| crystal | space group | functional | remark | energy of mixing from Sb2Se2Te and Bi2Se2Te in the R3m structure [meV/atom] |
|---|---|---|---|---|
| monoclinic BiSbSe$_{2}$Te | #8 | HISS | doubtful: it includes the strain energy of another functional's geometry | 0.747 |